{"compound": "tetragonal HgP₂", "space_group": "P4₃2₁2, tetragonal", "system": "(001) facet, 14.7 Å thick film", "method": "LDA", "theoretical minimum direct band gap [eV]": 1.537}
{"compound": "cubic RuSe₂", "system": "(001) facet, 6.0 Å thick film", "method": "HSE06@PBE", "theoretical minimum direct band gap [eV]": 1.342}
{"compound": "orthorhombic InLiK₂As₂", "space_group": "Cmce, orthorhombic", "system": "(010) facet, 7.8 Å thick film", "method": "TM", "theoretical minimum direct band gap [eV]": 0.659}
{"compound": "trigonal ordered In₀.₅Ga₀.₅Te", "space_group": "P3m1, trigonal", "system": "nanosheet, 1-layer", "method": "HSE06+D3", "theoretical minimum direct band gap [eV]": 2.145}
{"compound": "rhombohedral ordered Mg₀.₄Zn₀.₆S₀.₈Te₀.₂", "space_group": "R3m, rhombohedral", "system": "(112̄0) facet, 5.9 Å thick film", "method": "HSE06", "theoretical minimum direct band gap [eV]": 3.217}
{"compound": "trigonal Cd₂MgS₂Te", "space_group": "P3m1, trigonal", "system": "(112̄0) facet, 6.4 Å thick film", "method": "HISS+SOC", "theoretical minimum direct band gap [eV]": 2.775}
{"compound": "orthorhombic PdF₄", "space_group": "Cmce, orthorhombic", "system": "nanosheet, 1-layer", "method": "HSE06+D3(BJ)", "remark": "doubtful", "theoretical minimum direct band gap [eV]": 0.792}
{"compound": "rhombohedral InSbSnS", "space_group": "R3m, rhombohedral", "system": "(112̄0) facet, 4.8 Å thick film", "method": "HSE06", "theoretical minimum direct band gap [eV]": 1.941}
{"compound": "zincblende BePo", "system": "(110) facet, 10.3 Å thick film", "method": "HISS+SOC", "theoretical minimum direct band gap [eV]": 2.174}
{"compound": "monoclinic ordered In₀.₇₅Ga₀.₂₅Te₀.₂₅Se₀.₇₅", "space_group": "Pm, monoclinic", "method": "r2SCAN+rVV10", "theoretical minimum direct band gap [eV]": 0.853}
{"compound": "hexagonal BaO", "space_group": "P6₃/mmc, hexagonal", "system": "(101̄0) facet, 3.9 Å thick film", "method": "PBEsol", "theoretical minimum direct band gap [eV]": 2.011, "observed": "bulk BaO (NaCl type, Fm-3m): smallest direct gap = 3.98 eV (single crystal, 2 K, direct gap at X point)"}
{"compound": "tetragonal YSeF", "space_group": "P4/nmm, tetragonal", "system": "(101) facet, 10.1 Å thick film", "method": "HSE06", "theoretical minimum direct band gap [eV]": 2.620}
{"compound": "tetragonal ordered Mg₀.₂Cd₀.₈O", "space_group": "I4/mmm, tetragonal", "method": "HSE03", "theoretical minimum direct band gap [eV]": 2.099}
{"compound": "half-Heusler RhTiSb", "method": "r2SCAN+D3(BJ)-ATM", "theoretical minimum direct band gap [eV]": 1.854}
{"compound": "orthorhombic SnAg₂S₂Te", "space_group": "Cmc2₁, orthorhombic", "system": "(100) facet, 18.4 Å thick film", "method": "HSE06", "theoretical minimum direct band gap [eV]": 1.630}
{"compound": "Sn2OFBr", "space_group": "Cmme", "method": "MS-B86bl", "theoretical minimum direct band gap [eV]": 2.060}
{"compound": "SrSn2Se3", "space_group": "P-3m1", "system": "(10-10) surface, 7.4 Å film", "method": "WC", "theoretical minimum direct band gap [eV]": 0.417}
{"compound": "monoclinic Bi₂ZnO₄", "space_group": "C2/m, monoclinic", "system": "(010) facet, 6.8 Å thick film", "method": "HSE06", "theoretical minimum direct band gap [eV]": 3.531}
{"compound": "NaP", "system": "slab cut parallel to the (001) plane, slab thickness of about 10 Å", "method": "HSEsol", "theoretical minimum direct band gap [eV]": 1.726}
{"compound": "monoclinic PtSSe", "space_group": "C2/m, monoclinic", "method": "HSE12", "theoretical minimum direct band gap [eV]": 1.469}
{"compound": "orthorhombic HgCu₂SiS₂Se₂", "space_group": "Fmm2, orthorhombic", "system": "(110) facet, 13.9 Å thick film", "method": "HSE06", "theoretical minimum direct band gap [eV]": 0.829}
{"compound": "orthorhombic ScLuO₃", "space_group": "Pnma, orthorhombic", "method": "TM", "theoretical minimum direct band gap [eV]": 4.832}
{"compound": "orthorhombic LaCN₂F", "space_group": "Cmcm, orthorhombic", "system": "(100) facet, 7.7 Å thick film", "method": "LDA", "theoretical minimum direct band gap [eV]": 3.108}
{"compound": "monoclinic CdFrI₃", "space_group": "C2/m, monoclinic", "system": "(001) facet, 6.1 Å thick film", "method": "HSE06", "theoretical minimum direct band gap [eV]": 4.417}